First-principles data

crystal & symmetry & system & theory & remark & γ_surf [J m⁻²] \\
\hline
Nb3Ga2C & P4132 & (001) surface, 7.0 Å film & PET-OMAD-S (machine-learned potential) & - & 2.45 \\
In2PAs & Cm & (010) surface, 4.2 Å film & SevenNet-l3i5 (machine-learned potential) & - & 0.43 \\
NiGeO3 & R-3 & (0001) surface, 9.1 Å film & vdW-DF-cx & doubtful: it includes the strain energy of another functional's geometry & 1.19 \\
MnFe4PtNi4 & P4mm & (110) surface, 5.4 Å film & SevenNet-l3i5 (machine-learned potential) & - & 2.15 \\
FrZnBi & P-6m2 & (11-20) surface, 4.7 Å film & optPBE-vdW & doubtful: it includes the strain energy of another functional's geometry & 0.28 \\
BaRh2In5 & Immm & (010) surface, 19.5 Å film & r²SCAN & - & 0.88 \\
Hf2NiP & P21/m & (010) surface, 3.6 Å film & MS0 & doubtful: it includes the strain energy of another functional's geometry & 2.27 \\
Y3Au2Ga & P4/mmm & (110) surface, 7.5 Å film & r2SCAN+SOC & doubtful: it includes the strain energy of another functional's geometry & 1.11 \\
ScNiC2 & P4/nmm & (100) surface, 5.0 Å film & MACE-MPA-0 (machine-learned potential) & - & 1.81 \\
rhombohedral trinickel diselenide & R32 & (0001) surface, 9.5 Å film & HSE & doubtful: it includes the strain energy of another functional's geometry & 1.29 \\
VCoNi2Si5 & Imm2 & (100) surface, 7.6 Å film & vdW-DF3-opt1 & doubtful: it includes the strain energy of another functional's geometry & 1.84 \\
Pd2Ni3 & R-3m & (10-11) surface, 9.0 Å film & vdW-DF2 & doubtful: it includes the strain energy of another functional's geometry & 1.13 \\
Y2ScAu2 & P4/mbm & (100) surface, 11.9 Å film & r²SCAN & - & 1.37 \\
MnPt7Si2 & I4/mmm & (100) surface, 7.9 Å film & GGA-PBEsol & not the ground state & 2.06 \\
Hf2WSi2 & P4/mbm & (100) surface, 13.2 Å film & r2SCAN+rVV10+SOC & doubtful: it includes the strain energy of another functional's geometry & 3.04 \\
SrCaHgP2 & Cmc2_1 & (100) surface, 8.5 Å film & GGA-PBEsol & - & 1.00 \\
PtAg2 & P2/m & (100) surface, 6.9 Å film & r²SCAN & - & 1.10 \\
GaO & Immm & (100) surface, 9.8 Å film & r²SCAN & - & 1.12 \\
InSn & I4_1/amd & (110) surface, 8.6 Å film & HSE & doubtful: it includes the strain energy of another functional's geometry & 0.42 \\
V2FePt3 & Cmmm & (010) surface, 22.6 Å film & GGA-PBEsol & not the ground state; doubtful & 2.68 \\
SrV3O8 & C2/m & (110) surface, 14.0 Å film & GGA-PBEsol & - & 1.01 \\
Cu5Al & P-62m & (10-10) surface, 7.6 Å film & EAM (force field) & - & 1.53 \\
WRuGe2 & Fm-3m & (110) surface, 8.6 Å film & HSEsol+SOC & doubtful: it includes the strain energy of another functional's geometry & 1.28 \\
VRh3 & Pm-3m & (111) surface, 8.7 Å film & SevenNet-0 (machine-learned potential) & - & 1.91 \\
L12 YbIn3 & - & (111) surface, 13.2 Å film & LDA & doubtful: it includes the strain energy of another functional's geometry & 0.84 \\
Ti4Ir3 & P6_3/m & (0001) surface, 11.0 Å film & r2SCAN+SOC & doubtful: it includes the strain energy of another functional's geometry & 2.35 \\
TiTa5 & P2_1/m & (001) surface, 16.0 Å film & GGA-PBEsol & - & 2.87 \\
Ca5ZnPb3 & P63/mcm & (10-10) surface, 8.1 Å film & GGA-PBEsol & - & 0.80 \\
Ta3Au2 & I4/mmm & (001) surface, 22.8 Å film & r2SCAN+SOC & - & 1.88 \\
Ca3Ag2F8 & P2/m & (100) surface, 20.0 Å film & PET-MAD-S 1.6 (machine-learned potential) & - & 0.40 \\
ThP2S6 & P4_2/m & (101) surface, 11.3 Å film & r²SCAN & - & 0.31 \\
CoTi2Ge2 & P4/mbm & (100) surface, 12.1 Å film & PET-OMat-S (machine-learned potential) & - & 1.74 \\